First-principles data

| Crystal | Space group | System | Theory | Result | experiment |
|---|---|---|---|---|---|
| MgHg2Se2Te | Cm | - | LMBJ | calculated E_g^dir 0.887 eV | - |
| Zn3SSeTe | Cm | [001], [010] shear strain component = +3.38% | r2SCANh | calculated E_g^dir 2.182 eV | - |
| β-RbCuC2 | - | - | HSE | calculated E_g^dir 3.303 eV | - |
| ordered Cd0.6Zn0.4S0.2Te0.8 | Cm | - | B1WC | calculated E_g^dir 1.527 eV | - |
| Ba2ZnO3 | Pnma | with the lattice vectors of Sr2ZnO3 | r2SCAN50 | calculated E_g^dir 7.534 eV | - |
| ordered CsK0.5Rb0.5AuP | Pm | at 4 GPa | GW (G0W0@r2SCAN) | calculated E_g^dir 1.544 eV | - |
| In6AlAs6Sb | R3m | with the lattice vectors of In6AlP6Sb | HSE | calculated E_g^dir 0.274 eV | - |
| LuCuO2 | P63/mmc | - | HSE | calculated E_g^dir 4.126 eV | - |
| NaCl | - | +1.6% biaxial strain parallel to (110) | DD-RSH-CAM | calculated E_g^dir 8.627 eV | unstrained NaCl (NaCl structure, Fm-3m): band gap = 8.6 eV |
| ordered Mg0.5Cd0.5S0.5Se0.5 | Pmm2 | - | HSE | calculated E_g^dir 2.635 eV | - |
| ordered Mg0.75Zn0.25Te | P-43m | +1.5% biaxial strain parallel to (111) | HISS | calculated E_g^dir 2.943 eV | - |
| CsRbSbF5 | Amm2 | +1.6% biaxial strain in the (100) plane | DSH | calculated E_g^dir 8.647 eV | - |
| ordered LiSr0.5Ca0.5Sb | P-3m1 | - | r²SCAN | calculated E_g^dir 1.374 eV | - |
| CuIrSiS4 | Imma | - | optB88-vdW | calculated E_g^dir 1.255 eV | - |
| InAl5As3Bi3 | P3m1 | on the lattice of InAl5As3Sb3 | HSE | calculated E_g^dir 0.374 eV | - |
| InAlGa2TeSe3 | Cm | - | HSE06+D3(BJ) | calculated E_g^dir 1.444 eV | - |
| ordered ZnS0.5Se0.5 | Pmc21 | - | HSE | calculated E_g^dir 2.875 eV | - |
| ordered Mg0.125Zn0.875O | P3m1 | +1.5% biaxial strain parallel to (0001) | HSE | calculated E_g^dir 2.819 eV | - |
| SnGeSTe | Cm | - | HSE | calculated E_g^dir 0.532 eV; directionally averaged hole effective mass (harmonic mean) 0.170 m0 | - |
| Mg2PbSnS4 | P2/m | - | HSE | calculated E_g^dir 1.539 eV; directionally averaged hole effective mass (harmonic mean) 0.328 m0 | - |
| LaS2 | C2/m | - | DD-RSH-CAM | calculated E_g^dir 3.726 eV | - |
| In2Ti2O7 | C2/m | -3% biaxial strain parallel to (001) | optB88-vdW | calculated E_g^dir 3.063 eV | - |
| MgTiRhTl | F-43m | - | WC | calculated E_g^dir 1.045 eV | - |
| ordered TiS0.5Se0.5Te | Imm2 | - | GGA-PBEsol | calculated E_g^dir 0.334 eV | - |